DFT results

bare Cu(111) vs. methylated a-SiO2 as a SiOCH model (2.8 nm⁻² Si-CH3, 1.4 nm⁻² OH), initial uptake of (2,4-dimethylpentadienyl)(ethylcyclopentadienyl)ruthenium after the inhibitor (dimethylamino)trimethylsilane (100 Pa; a full layer wherever it stays), precursor at 10 Pa
functional: transition-state theory on optB88-vdW//r²SCAN+rVV10 (no better than guessing on published processes)
remark: r2SCAN+rVV10 missed its lab check on sticking probabilities; first steps on ideal surfaces, not a film's selectivity; one patch of a glass that a learned potential made; the slab may have a lower form; this approach missed its lab check on selectivity; uptake on Cu(111) may be too high; uptake on SiOCH is rough
log10 of the uptake rate on Cu(111) over that on SiOCH (150 °C): 10.6
log10 of the uptake rate on Cu(111) over that on SiOCH (250 °C): 7.9
log10 of the uptake rate on Cu(111) over that on SiOCH (350 °C): 6.4